Within r2SCAN, rhombohedral Y2Mg2Cu15 (R-3m) is found to have a colour CIELAB (L*) of 84, a colour CIELAB (a*) of 2, a colour CIELAB (b*) of 6 and a colour CIELAB (C*) of 6. PtAlSe4 (P2/m) was studied in r2SCAN+rVV10, where its colour CIELAB (L*) equals 70, its colour CIELAB (a*) equals -1, its colour CIELAB (b*) equals 0.00 and its colour CIELAB (C*) equals 1. Within r2SCAN, CaScSn6 (P4/mmm) is found to have a colour CIELAB (L*) of 90, a colour CIELAB (a*) of -1, a colour CIELAB (b*) of 3 and a colour CIELAB (C*) of 3. Within r2SCAN, tetragonal Y5MgAg4 (P4/mmm) is found to have a colour CIELAB (L*) of 74, a colour CIELAB (a*) of 3, a colour CIELAB (b*) of 6 and a colour CIELAB (C*) of 7. Within r2SCAN, tetragonal TiTaRhPt (I-4m2) is found to have a colour CIELAB (L*) of 81, a colour CIELAB (a*) of -3, a colour CIELAB (b*) of 3 and a colour CIELAB (C*) of 4. Within r2SCAN, Sc6GaAs2Se3 (C2/m) is found to have a colour CIELAB (L*) of 65, a colour CIELAB (a*) of 3, a colour CIELAB (b*) of 2 and a colour CIELAB (C*) of 4. Within r2SCAN, tetragonal Mg2NbGa4 (I4/mmm) is found to have a colour CIELAB (L*) of 74, a colour CIELAB (a*) of 3, a colour CIELAB (b*) of -7 and a colour CIELAB (C*) of 8. tetragonal Ba2PdPt3Sb4 (P-4m2) was studied in r2SCAN, where its colour CIELAB (L*) equals 70, its colour CIELAB (a*) equals 5, its colour CIELAB (b*) equals 5 and its colour CIELAB (C*) equals 7. Within r2SCAN, NiPt5Zn6 (P2/m) is found to have a colour CIELAB (L*) of 80, a colour CIELAB (a*) of 0.00, a colour CIELAB (b*) of 5 and a colour CIELAB (C*) of 5. Within r2SCAN, tetragonal V2FeNi (P4/mmm) is found to have a colour CIELAB (L*) of 77, a colour CIELAB (a*) of 1, a colour CIELAB (b*) of -1 and a colour CIELAB (C*) of 1. hexagonal Sc3RhAl3Si2 (P-62m) was studied in r2SCAN, where its colour CIELAB (L*) equals 75, its colour CIELAB (a*) equals 4, its colour CIELAB (b*) equals -2 and its colour CIELAB (C*) equals 5. tetragonal Mg2Rh5PdB2 (P4/mbm) was studied in r2SCAN, where its colour CIELAB (L*) equals 82, its colour CIELAB (a*) equals -2, its colour CIELAB (b*) equals 7 and its colour CIELAB (C*) equals 7. Within r2SCAN, hexagonal Ti4GeSiC2 (P-6m2) is found to have a colour CIELAB (L*) of 75, a colour CIELAB (a*) of 0.00, a colour CIELAB (b*) of 1 and a colour CIELAB (C*) of 1. La2YCBi (P4/mmm) was studied in r2SCAN+rVV10, where its colour CIELAB (L*) equals 60, its colour CIELAB (a*) equals 6, its colour CIELAB (b*) equals -10 and its colour CIELAB (C*) equals 12. CaYbZn4 (Imm2) was studied in r2SCAN, where its colour CIELAB (L*) equals 86, its colour CIELAB (a*) equals -2, its colour CIELAB (b*) equals 4 and its colour CIELAB (C*) equals 5. monoclinic La3Rh2Au4 (C2/m) was studied in r2SCAN, where its colour CIELAB (L*) equals 77, its colour CIELAB (a*) equals -2, its colour CIELAB (b*) equals 7 and its colour CIELAB (C*) equals 7. tetragonal V2AlSb3 (P-4m2) was studied in r2SCAN, where its colour CIELAB (L*) equals 77, its colour CIELAB (a*) equals 1, its colour CIELAB (b*) equals 0.00 and its colour CIELAB (C*) equals 1. Within r2SCAN+rVV10, triclinic CdBiSb (P-1) is found to have a colour CIELAB (L*) of 85, a colour CIELAB (a*) of 0.00, a colour CIELAB (b*) of 1 and a colour CIELAB (C*) of 1. orthorhombic La3YAu2 (Pmc21) was studied in r2SCAN, where its colour CIELAB (L*) equals 82, its colour CIELAB (a*) equals -2, its colour CIELAB (b*) equals 5 and its colour CIELAB (C*) equals 5. Within r2SCAN, tetragonal LiPaPt6 (P4/mmm) is found to have a colour CIELAB (L*) of 80, a colour CIELAB (a*) of -6, a colour CIELAB (b*) of 0.00 and a colour CIELAB (C*) of 6. Within r2SCAN+U, monoclinic Na5CeO4 (C2/m) is found to have a colour CIELAB (L*) of 44, a colour CIELAB (a*) of -6, a colour CIELAB (b*) of 19 and a colour CIELAB (C*) of 20. Within r2SCAN, tetragonal CrMnCo2 (P4/mmm) is found to have a colour CIELAB (L*) of 78, a colour CIELAB (a*) of -3, a colour CIELAB (b*) of -4 and a colour CIELAB (C*) of 5. Hf3Ni2Ge3 (Cmcm) was studied in r2SCAN, where its colour CIELAB (L*) equals 74, its colour CIELAB (a*) equals 0.00, its colour CIELAB (b*) equals 4 and its colour CIELAB (C*) equals 4. Within r2SCAN, Ba3Zn2In3 (C2/m) is found to have a colour CIELAB (L*) of 78, a colour CIELAB (a*) of 1, a colour CIELAB (b*) of 9 and a colour CIELAB (C*) of 9. Within r2SCAN, orthorhombic Ca2Ga3 (Fdd2) is found to have a colour CIELAB (L*) of 84, a colour CIELAB (a*) of -4, a colour CIELAB (b*) of 6 and a colour CIELAB (C*) of 7. Within r2SCAN, monoclinic Au6Sn2Sb (C2/m) is found to have a colour CIELAB (L*) of 88, a colour CIELAB (a*) of 0.00, a colour CIELAB (b*) of 1 and a colour CIELAB (C*) of 1. Within r2SCAN, monoclinic Y3AgGa3 (C2/m) is found to have a colour CIELAB (L*) of 74, a colour CIELAB (a*) of 1, a colour CIELAB (b*) of 9 and a colour CIELAB (C*) of 9. rhombohedral MgZrZn17 (R3m) was studied in r2SCAN, where its colour CIELAB (L*) equals 85, its colour CIELAB (a*) equals 0.00, its colour CIELAB (b*) equals -3 and its colour CIELAB (C*) equals 3. Within r2SCAN+rVV10, hexagonal AuPbSb (P63mc) is found to have a colour CIELAB (L*) of 83, a colour CIELAB (a*) of 2, a colour CIELAB (b*) of 2 and a colour CIELAB (C*) of 3. Within r2SCAN, Mn2Si (P-62m) is found to have a colour CIELAB (L*) of 77, a colour CIELAB (a*) of 1, a colour CIELAB (b*) of 3 and a colour CIELAB (C*) of 3. Mg4AgZn3 (R-3m) was studied in r2SCAN, where its colour CIELAB (L*) equals 94, its colour CIELAB (a*) equals 2, its colour CIELAB (b*) equals 3 and its colour CIELAB (C*) equals 4. rhombohedral Ba3Pd8Bi (R3m) was studied in r2SCAN, where its colour CIELAB (L*) equals 74, its colour CIELAB (a*) equals 1, its colour CIELAB (b*) equals 0.00 and its colour CIELAB (C*) equals 1.